Simulation summary

[RPBE//rev-vdW-DF2] dissociation step *Zn(C2H5)2 → *Zn(C2H5) + *C2H5 on Zn/Rh(111) with 15.9 Zn atoms per nm² already on the surface, cell cross-section 1.01 nm^2 (remark: the reactant is unbound in this method, so this means little): activation energy (E_a) relative to the adsorbed reactant state = 0.35 eV
[RPBE//rev-vdW-DF2] N2H4* → NH2NH* + H* on Ru(0001) at a MeCp precoverage of 1.9 nm⁻², cell cross-section 1.59 nm^2: activation energy (E_a) relative to the adsorbed reactant state = 0.90 eV, reverse activation barrier from the separately adsorbed products = 1.42 eV
[RPBE//rev-vdW-DF2] bond-breaking step HCHO* → CH2* + oxygen adatom on molybdenum (110) with a preadsorbed (CH3)3CN density of 2.9 nm⁻², cell cross-section 1.75 nm^2: activation energy (E_a) relative to the adsorbed reactant state = 0.49 eV, reverse activation barrier from the separately adsorbed products = 2.12 eV
[RPBE//rev-vdW-DF2] surface reaction AlCl3* → AlCl2* + Cl* over NiAl(110) (Al/Ni termination) at an iPr-dad coverage of 1.2 per nm², 1.64 nm² cell, iPr-dad: 1,4-diisopropyl-1,4-diazabutadiene: activation energy (E_a) relative to the adsorbed reactant state = 0.31 eV, saddle-point energy with respect to the gaseous reactant = -0.30 eV
[RPBE//rev-vdW-DF2] the reaction Ir(MeCp)(chd)* → Ir(chd)* + (MeCp)* on Ir(111) precovered with 5.6 NH per nm², 1.61 nm² cell, chd: 1,3-cyclohexadiene (remark: the layer has a lower arrangement that the search missed; the search may have missed a lower arrangement of the layer; DFT didn't follow the whole path; the reactant is unbound in this method, so this means little): activation energy (E_a) relative to the adsorbed reactant state = 2.22 eV
[RPBE//rev-vdW-DF2] reaction Ni(dmap)2* → Ni(dmap)* + dmap* on Ni/Si-terminated NiSi(111) precovered with 2.6 Si per nm², 1.54 nm² cell, dmap: 1-dimethylamino-2-propoxide (remark: the path may rise further; only an estimate, as no saddle converged): activation energy (E_a) relative to the adsorbed reactant state = 0.55 eV, saddle-point energy with respect to the gaseous reactant = 0.25 eV